Calculated properties

- substitutional Pb_Ba at the 180° domain boundary on (100) in tetragonal BaTiO3, with a and b clamped to SrTiO3, charge 0, defect at (0, 0, 0) of the non-polar parent's cell, one defect per 65 Å² of wall, wall moving held flat: r²SCAN+rVV10 (remark: not checked against measurements; the defect partly reverses its neighbours) migration barrier for the domain-wall step through the defect, easier direction 0.268 eV, harder-direction activation barrier for a domain-wall step across the defect 0.386 eV, highest overall energy barrier for domain-wall motion past the defect in the easier direction 0.386 eV, highest overall energy barrier for domain-wall motion past the defect in the harder direction 0.386 eV
- yttrium substituted on the hafnium site at the 180° domain wall on (010) in ferroelectric Pca2_1 HfO2, with the tetragonal pattern kept and the polar layers in register, at +1% biaxial strain across the polar axis, charge -1, defect at (0, 0, 0) of the non-polar parent's cell, one defect per 53 Å² of wall, wall moving with oxygen staying in its cation tetrahedron: r²SCAN+rVV10 (remark: not checked against measurements; uncorrected for its images' field, which can attract the wall) migration barrier for the domain-wall step through the defect, easier direction 0.145 eV, harder-direction activation barrier for a domain-wall step across the defect 0.205 eV, highest overall energy barrier for domain-wall motion past the defect in the easier direction 0.420 eV, highest overall energy barrier for domain-wall motion past the defect in the harder direction 0.437 eV
- O vacancy at the 180° domain wall on (010) in polar orthorhombic (Pca2₁) HfO2, with the tetragonal pattern kept and the polar layers in register, at +1% biaxial strain across the polar axis, charge 0, defect at (0.25, 0.75, 0.25) of the non-polar parent's cell, 3-fold O site, one defect per 53 Å² of wall, wall moving with oxygen staying in its cation tetrahedron: PBEsol on r²SCAN+rVV10 geometries (remark: not checked against measurements) migration barrier for the domain-wall step through the defect, easier direction 0.161 eV, harder-direction activation barrier for a domain-wall step across the defect 0.162 eV, highest overall energy barrier for domain-wall motion past the defect in the easier direction 0.351 eV, highest overall energy barrier for domain-wall motion past the defect in the harder direction 0.351 eV, pristine-wall migration barrier for the same area of wall 0.288 eV
- Hf-for-Zn substitution at the (21-30) 180° domain wall of wurtzite-structure ZnO, an IDB* with a kink every 2½ cells, whose step moves those kinks, charge +2, one defect per 89 Å² of wall: HSE06 on r²SCAN+rVV10 geometries (remark: not checked against measurements; uncorrected for its images' field, which can attract the wall) migration barrier for the domain-wall step through the defect, easier direction 0.123 eV, harder-direction activation barrier for a domain-wall step across the defect 0.124 eV, highest overall energy barrier for domain-wall motion past the defect in the easier direction 0.786 eV, highest overall energy barrier for domain-wall motion past the defect in the harder direction 0.795 eV
- Al in place of Hf at the 180° domain wall on (010) in polar orthorhombic (Pca21) HfO2, with the tetragonal pattern kept and the polar layers in register, at +1% biaxial strain across the polar axis, charge -1, defect at (0, 0, 0) of the non-polar parent's cell, one defect per 53 Å² of wall, wall moving with oxygen staying in its cation tetrahedron: PBEsol on r²SCAN+rVV10 geometries (remark: not checked against measurements; uncorrected for its images' field, which can attract the wall) migration barrier for the domain-wall step through the defect, easier direction 0.059 eV, harder-direction activation barrier for a domain-wall step across the defect 0.335 eV, highest overall energy barrier for domain-wall motion past the defect in the easier direction 0.784 eV, highest overall energy barrier for domain-wall motion past the defect in the harder direction 0.784 eV
- Sn-for-Zn substitution at the (21-30) 180° domain wall of wurtzite-structure ZnO, an IDB* with a kink every 2½ cells, whose step moves those kinks, charge +2, one defect per 89 Å² of wall: r²SCAN on r²SCAN+rVV10 geometries (remark: not checked against measurements; uncorrected for its images' field, which can attract the wall) migration barrier for the domain-wall step through the defect, easier direction 0.138 eV, harder-direction activation barrier for a domain-wall step across the defect 0.142 eV, highest overall energy barrier for domain-wall motion past the defect in the easier direction 0.780 eV, highest overall energy barrier for domain-wall motion past the defect in the harder direction 0.791 eV